DFT results

Ge-doped polar orthorhombic (Pca2_1) ZrO2 with Ge on 3.12% of the cation sites and uncompensated vacancies on 3.12% of the O sites, stress-free, one Zr31GeO62 SQS, monodomain, 1 = long axis, 3 = polarization direction with fluorite as the nonpolar reference; PBEsol (remark: not checked against measurements); stiffness coefficient C44 76 GPa; stiffness coefficient C55 78 GPa; stiffness coefficient C66 106 GPa
gas-phase reaction RuCl2 → RuCl + Cl; r²SCAN-D4//PBE0-D3(BJ) (remark: not checked against measurements; spin-orbit coupling is treated only roughly); bond dissociation enthalpy, ΔH_298 423.4 kJ/mol